Computed values

Calculations on interstitial H in amorphous InGaZnO₄ (cooling rate of 270 × 10¹² K/s) (averaged across samples) with HSE06 (relaxed in HSE06) + transition-state theory with r2SCAN prefactors (remark: a learned potential made the glass; the activation energy is too high, to judge by measurements) yield a log10 D_eff [cm²/s] (T = 100 °C, EF = CBM, trapping at q = -1) of -19.2, a log10 D_eff [cm²/s] (T = 200 °C, EF = CBM, trapping at q = -1) of -15.4, a log10 D_eff [cm²/s] (T = 300 °C, EF = CBM, trapping at q = -1) of -12.9 and a log10 D_eff [cm²/s] (T = 400 °C, EF = CBM, trapping at q = -1) of -11.2. Calculations on interstitial hydrogen in amorphous indium gallium zinc oxide (In:Ga:Zn = 1:1:4) (averaged across samples) with HSE06 + transition-state theory with r2SCAN prefactors (remark: a learned potential made the glass; the activation energy is too high, to judge by measurements) yield a log10 of the defect diffusion coefficient in cm²/s for charge state +1 at 100 °C of -16.9, a log10 of the defect diffusion coefficient in cm²/s for charge state +1 at 200 °C of -13.5, a log10 of the defect diffusion coefficient in cm²/s for charge state +1 at 300 °C of -11.4 and a log10 of the defect diffusion coefficient in cm²/s for charge state +1 at 400 °C of -9.9. With DD-PBE0 + transition-state theory with r2SCAN prefactors, we obtain for hydrogen interstitial defect in a-In-Zn-O, In/Zn = 1/3 (153-atom model no. 4) (remark: a learned potential made the glass; the activation energy is too high, to judge by measurements; the highest saddle's energy is only estimated) a log10 of the defect diffusion coefficient in cm²/s for charge state +1 at 100 °C of -14.8, a log10 of the defect diffusion coefficient in cm²/s for charge state +1 at 200 °C of -11.9, a log10 of the defect diffusion coefficient in cm²/s for charge state +1 at 300 °C of -10.0 and a log10 of the defect diffusion coefficient in cm²/s for charge state +1 at 400 °C of -8.7. Calculations on O-vacancy defect in an a-Ga-Zn-O film composition of Ga:Zn = 1:1 (atomic) (162-atom model no. 2) with r2SCAN + transition-state theory (remark: a learned potential made the glass; not checked against measurements; corrected for the glass's own relaxation) yield a log10 of the defect diffusion coefficient in cm²/s for charge state +2 at 100 °C of -24.5, a log10 of the defect diffusion coefficient in cm²/s for charge state +2 at 200 °C of -19.7, a log10 of the defect diffusion coefficient in cm²/s for charge state +2 at 300 °C of -16.7 and a log10 of the defect diffusion coefficient in cm²/s for charge state +2 at 400 °C of -14.6. Calculations on interstitial hydrogen in amorphous indium gallium zinc oxide (In:Ga:Zn = 4:2:3) (168-atom model no. 1) with r2SCAN + transition-state theory (remark: a learned potential made the glass; the activation energy is too high, to judge by measurements) yield a log10 of the defect diffusion coefficient in cm²/s for charge state +1 at 100 °C of -19.8, a log10 of the defect diffusion coefficient in cm²/s for charge state +1 at 200 °C of -15.8, a log10 of the defect diffusion coefficient in cm²/s for charge state +1 at 300 °C of -13.1 and a log10 of the defect diffusion coefficient in cm²/s for charge state +1 at 400 °C of -11.3. With HISS + transition-state theory with r2SCAN prefactors, we obtain for interstitial hydrogen in amorphous indium gallium zinc oxide (In:Ga:Zn = 1:3:2) (168-atom model no. 1) (remark: a learned potential made the glass; the activation energy is too high, to judge by measurements; the highest saddle's energy is only estimated) a log10 D_eff [cm²/s] (T = 100 °C, EF = CBM, trapping at q = -1) of -20.7, a log10 D_eff [cm²/s] (T = 200 °C, EF = CBM, trapping at q = -1) of -16.6, a log10 D_eff [cm²/s] (T = 300 °C, EF = CBM, trapping at q = -1) of -13.9 and a log10 D_eff [cm²/s] (T = 400 °C, EF = CBM, trapping at q = -1) of -12.0. With HISS + transition-state theory with r2SCAN prefactors, we obtain for vacant O site in amorphous In–Ga–Zn oxide (In:Ga:Zn = 2:1:3) (162-atom model no. 6) (remark: a learned potential made the glass; not checked against measurements; the highest saddle's energy is only estimated) a log10 D_eff [cm²/s] (T = 200 °C, EF = CBM, trapping at q = 0) of -17.8. With HSE06 + transition-state theory with r2SCAN prefactors, we obtain for an O vacancy in amorphous In-Ga oxide (In:Ga = 2:1) (180-atom sample no. 4) (remark: a learned potential made the glass; not checked against measurements) a log10 of the defect diffusion coefficient in cm²/s for charge state +2 at 100 °C of -21.1, a log10 of the defect diffusion coefficient in cm²/s for charge state +2 at 200 °C of -16.9, a log10 of the defect diffusion coefficient in cm²/s for charge state +2 at 300 °C of -14.1 and a log10 of the defect diffusion coefficient in cm²/s for charge state +2 at 400 °C of -12.2. With HISS + transition-state theory with r2SCAN prefactors, we obtain for an O vacancy in amorphous In-Zn oxide (In:Zn = 1:5) (150-atom sample no. 1) (remark: a learned potential made the glass; not checked against measurements; the highest saddle's energy is only estimated; corrected for the glass's own relaxation) a log10 D_eff [cm²/s] (T = 100 °C, EF = CBM, trapping at q = 0) of -21.7, a log10 D_eff [cm²/s] (T = 200 °C, EF = CBM, trapping at q = 0) of -17.4, a log10 D_eff [cm²/s] (T = 300 °C, EF = CBM, trapping at q = 0) of -14.5 and a log10 D_eff [cm²/s] (T = 400 °C, EF = CBM, trapping at q = 0) of -12.4. With DD-PBE0 + transition-state theory with r2SCAN prefactors, we obtain for vacant O site in amorphous In–Ga–Zn oxide (In:Ga:Zn = 1:3:6) (154-atom model no. 8) (remark: a learned potential made the glass; not checked against measurements) a log10 of the defect diffusion coefficient in cm²/s for charge state +2 at 100 °C of -16.6, a log10 of the defect diffusion coefficient in cm²/s for charge state +2 at 200 °C of -13.4, a log10 of the defect diffusion coefficient in cm²/s for charge state +2 at 300 °C of -11.3 and a log10 of the defect diffusion coefficient in cm²/s for charge state +2 at 400 °C of -9.8. Calculations on an O vacancy in amorphous In-Zn oxide (In:Zn = 5:1) (174-atom sample no. 4) with r2SCAN + transition-state theory (remark: a learned potential made the glass; not checked against measurements; corrected for the glass's own relaxation) yield a log10 of the defect diffusion coefficient in cm²/s for charge state +2 at 100 °C of -18.7, a log10 of the defect diffusion coefficient in cm²/s for charge state +2 at 200 °C of -15.0, a log10 of the defect diffusion coefficient in cm²/s for charge state +2 at 300 °C of -12.5 and a log10 of the defect diffusion coefficient in cm²/s for charge state +2 at 400 °C of -10.8. Calculations on an O vacancy in amorphous In-Ga-Zn oxide (In:Ga:Zn = 1:2:1) (171-atom sample no. 6) with DD-PBE0 + transition-state theory with r2SCAN prefactors (remark: a learned potential made the glass; not checked against measurements) yield a log10 of the defect diffusion coefficient in cm²/s for charge state +2 at 100 °C of -20.0, a log10 of the defect diffusion coefficient in cm²/s for charge state +2 at 200 °C of -16.0, a log10 of the defect diffusion coefficient in cm²/s for charge state +2 at 300 °C of -13.3 and a log10 of the defect diffusion coefficient in cm²/s for charge state +2 at 400 °C of -11.5.